{"compound": "dried amorphous SiO2, with strained, exposed Si and 1.4 free OH per nm²", "system": "O atom (in C5HF6O2; bonded to C) of reacted hexafluoroacetylacetone (enol) (split into C5HF6O2 (on Si) and H (on O)), coverage 0.69 per nm²", "method": "r2SCAN ΔSCF on r2SCAN+rVV10 geometries", "remark": "its lab check passed, but had no case like this; one small patch, and a learned potential made the glass; the surface is metastable, as it has a lower form; other products may be lower", "O 1s binding energy (referenced to the vacuum level of the adsorbate-free surface, calibrated to one measured line) [eV]": 537.86, "ΔBE(O 1s) vs. the substrate peak [eV]": -0.31, "initial-state part of BE(O 1s) − BE(substrate O 1s) [eV]": 0.19, "O 1s XPS shift due to final-state effects, measured from the substrate's own peak [eV]": -0.50}